First-principles data

Within DFT (r2SCAN), cubic Au$_2$AgAl [Fm$\bar{3}$m] is found to have a net magnetization of 0.00 μ_B/atom. Ba2N3 [P-1] was studied in r²SCAN+rVV10 (remark: the magnetic order is undecided), where its site magnetic moment (max.) equals 0.04 μB, its magnetic polarization J equals 0.05 T and its modulus of the electron spin polarization P(E$_F$) equals 8 %. montroydite (HgO) [Pnma] was studied in DFT (r2SCAN), where its minimum vertical gap E$_g$,dir of the model's initial r²SCAN bands equals 1.89 eV. monoclinic TlOH [P2$_1$] was studied in r²SCAN+rVV10, where its ρ equals 7.71 g/cm3, its decomposition energy ΔE$_d$ (compound minus competing phases) equals -4 meV atom⁻¹ and its cohesive energy E$_c$ equals 3.40 eV atom⁻¹. In experiments on TlOH (phase not stated), the density is 7.44 g/cm³ (298 K). Within DFT (r2SCAN), Lu3GaZr2F20 [C2/c] is found to have a static k value of 7.5. hexagonal LiNbB$_4$ [P6/mmm] was studied in DFT (r2SCAN), where its formation energy equals -0.52 eV atom⁻¹. hexagonal LaNiIrH$_2$ [P$\bar{6}$m2] was studied in DFT (r2SCAN), where its formation energy equals -0.41 eV atom⁻¹. hexagonal Zr$_6$FeBi$_2$ [P$\bar{6}$2m] was studied in DFT (r2SCAN), where its formation energy equals -0.34 eV atom⁻¹. Within r²SCAN+rVV10, LiSbP₂Se₆ [P2₁/c, no. 14] is found to have a net magnetization of 0.00 μ_B/atom. TlIn2Br3 [Cmcm] was studied in DFT (r2SCAN), where its ion-clamped dielectric constant (r²SCAN) equals 6.39. orthorhombic Ag$_2$ZnCl$_6$ [C222] was studied in r²SCAN+rVV10, where its computed bandgap equals 0.00 eV. tetragonal Mn$_3$AgAu [I4mm] was studied in DFT (r2SCAN), where its ρ equals 9.74 g/cm3, its decomposition energy ΔE$_d$ (compound minus competing phases) equals 40 meV atom⁻¹, its cohesive energy E$_c$ equals 3.36 eV atom⁻¹ and its Fermi-level density of states equals 0.34 per eV per atom. Within r²SCAN+rVV10, 4H-SnS2 [P63mc] is found to have a net magnetization of 0.00 μ_B/atom. Within DFT (r2SCAN), Hg3Te2S [Imm2] (temperature: 300, doping: 20) is found to have a transport effective mass of electrons for n = 10²⁰ cm⁻³ at room temperature of 0.24 m_0, a complexity factor N$_v$*K* at an electron doping level of 10²⁰ cm⁻³ and T = 300 K of 0.6, a (S²σ)_max for electron doping along the highest-PF axis (CRTA, τ = 10 fs, T = 300 K) of 1.7 μW/(cm K²), a p-type conductivity mass at room temperature and a doping level of 10²⁰ cm⁻³ of 0.51 m_0, a complexity factor N$_v$*K* at a hole doping level of 10²⁰ cm⁻³ and T = 300 K of 1.5 and a maximum p-type power factor along the best axis at room temperature (τ = 10 fs) of 8.2 μW/(cm K²). Mn2Fe2BeB4 [Immm] was studied in DFT (r2SCAN), where its volume per atom equals 8.6 Å³/atom. Zr2CN [P4/mmm] was studied in phonons alone in PBEsol, at 300 K, where its electronic mean free path ℓ at room temperature equals 9.3 nm.